First-principles data

SevenNet-l3i5 (machine-learned potential) gives Ca₃YSc₂Pt₆ in C2, no. 5 an average volume per atom of 21.5 Å³ per atom.